* CaPdNiGa2 (space group No. 119), P = 2.5 GPa: DFT (r2SCAN) unit cell dimension a 4.018 Å, unit-cell edge length c 10.64 Å, ρ 6.666 g/cc, ⟨dNN⟩ 2.570 Å, avg. NN distance at the Ni site (4 neighbors) 2.433 Å
* Al2InGaSe2S2 (space group Cm), Cm order with 67% unlike pairs: r2SCAN+D3(BJ) enthalpy of formation -0.8 eV per atom
* Mn2FeGaN (space group No. 123): DFT (r2SCAN) atomic volume 12 Å^3/atom
* Li3SbO4 (space group No. 139): hybrid DFT (HSE06) computed smallest direct gap 4.099 eV
* InN (space group No. 136): hybrid DFT (HSE06) computed smallest direct gap 0.836 eV; vs expt.: InN (wurtzite, P63mc): band gap 0.7 eV (298 K, approximate)
* HfNi3 (space group Pmmn): r2SCAN+rVV10 atomic volume 13 Å^3/atom
* ZnHfO3 (space group No. 148): WC effective mass of electrons 0.39 m0
* Ti4TaAl5 (space group No. 123): PET-OMat-S (machine-learned potential) enthalpy of formation -0.4 eV per atom
* Al5N3O3 (space group No. 25): DFT (r2SCAN) computed E_gap 4.1 eV
* ZrNb2Mn (space group No. 123), +4.5% [110] uniaxial strain: SevenNet-l3i5 (machine-learned potential) atomic volume 18 Å^3/atom
* RbAmO2F2 (space group No. 166): DFT (PBEsol) net spin moment 0.7 μ_B/atom
* Ti3Cu (space group No. 221): vdW-DF-cx (remark: without LO-TO splitting) ω_max(Γ) 272 cm⁻¹
* CaRh3Ge2 (space group P6/mmm), -1% uniaxial strain along [0001]: DFT (PBEsol) atomic volume 17 Å^3/atom
* Ti3CrTe6 (space group No. 148): DFT (r2SCAN) mean density of states in a window of roughly ±0.2 eV centred on EF 0.559 states/eV per atom, spin polarization near EF 83.21 %, Voigt–Reuss–Hill shear modulus 28.56 GPa, E_Hill 70.05 GPa, elastic modulus C11 88.79 GPa, elastic modulus C12 22.60 GPa
* GaSF (space group No. 156), P = 1 GPa: AK13 effective mass of electrons 0.40 m0
* Fe5Pt6Ni (space group No. 65): PET-OMat-S (machine-learned potential) Voigt–Reuss–Hill shear modulus 83.55 GPa, E_Hill 219.2 GPa, Poisson's ratio from the Hill-averaged bulk and shear moduli 0.311, longitudinal wave speed cL in a polycrystal 4.509 km/s, polycrystalline shear wave velocity 2.359 km/s, Debye temperature (elastic) 326.7 K